Formula	System	Functional	Remark	Initial-state oxygen 1s core-electron binding energy minus its mean value in the film without defects [eV]	ΔEB(O 1s, initial state) with respect to the same site in the defect-free cell [eV]
low-density a-InGaZnO4 model with ρ = 5.53 g·cm⁻³	O atom (bonded to 2 Ga and 1 Zn; 3.77 Å from the defect) at interstitial H (charge +1; as a hydroxyl; nearest metals Zn at 2.5 Å, In at 2.6 Å, Zn at 2.6 Å, Ga at 2.7 Å and Zn at 2.9 Å)	DFT-r2SCAN	not checked against measurements; a learned potential made the glass; the structure isn't a minimum in HSE06; includes a lasting rearrangement of the glass; without the cell's charged background, about 0.2 eV higher per unit of positive charge; with the core hole its sign may differ	-0.14	-0.13